DFT results

| formula | space group | case | functional | remark | result |
|---|---|---|---|---|---|
| TiSiAs2O | Cm | - | r²SCAN | doubtful: it includes the strain energy of another functional's geometry | E_form -1.01 eV per atom |
| rhombohedral BiNbLi₂Se₆ | R3̄ | - | AM05 | - | average DOS within approximately ±0.2 eV of the Fermi level 0.740 states/eV per atom |
| La2Au2SnAs | P-6m2 | -3% biaxial strain in the (0001) plane, other dimensions held | CHGNet 0.3.0 (machine-learned potential) | - | strain energy per atom 31.55 meV/atom; avg. in-plane stress (+ = tension) -7.140 GPa |
| trigonal Al₄Se₃S | P3m1 | - | PBE+D3 | - | V/N 24.4 A^3/atom |
| SnZrS₂Se₂ | - | free-standing 2D crystal, +1% uniaxial strain along a shortest lattice vector | GGA-PBE | doubtful | WF 6.15 eV |
| In6N5P | Cm | - | PET-OMat-S (machine-learned potential) | - | Debye temperature (elastic) 339.5 K |
| rhombohedral Al₂NP | R3m | +0.75% biaxial strain in the (0001) plane | revPBE | - | strain energy per atom 1.194 meV/atom; avg. in-plane stress (+ = tension) 1.613 GPa |
| monoclinic IrRu₃O₈ | C2/m | +0.75% biaxial strain in the (001) plane | BLYP | - | computed band-gap energy 0.00 eV |
| monoclinic Sn₂GeSiO₈ | Pm | -3% biaxial strain in the (001) plane | SevenNet-l3i5 (machine-learned potential) | - | V/N 10.4 A^3/atom |
| orthorhombic NiPtCoMn | Pmmm | - | PET-OMat-S (machine-learned potential) | - | frequency of the lowest Γ-point optical mode (negative values denote imaginary frequencies) 143.6 1/cm |
| cubic CsSnBr3 | Pm-3m | +1% uniaxial strain along [110] | PET-OMat-S (machine-learned potential) | - | strain energy per atom 0.206 meV/atom; longitudinal stress in uniaxial tension (+) or compression (−) 0.160 GPa |
| trigonal TiZrN₂ | P3m1 | +1% biaxial strain in the (0001) plane | GGA-PBEsol | - | average DOS within approximately ±0.4 eV of the Fermi level 0.359 states/eV per atom |